DFT results

Ru(tmm)(CO)3 adsorbed on Ru(0001), tmm: trimethylenemethane by rev-vdW-DF2 (remark: some starts fell apart, so it may be short-lived) -> shortest bond from adsorbate Ru to surface Ru 2.68 Å, shortest bond from adsorbate C to surface Ru 1.96 Å, shortest bond from adsorbate H to surface Ru 1.97 Å, longest Ru-C bond length within the adsorbate 2.23 Å, longest C-C bond length within the adsorbate 1.49 Å, longest C-H bond length within the adsorbate 1.16 Å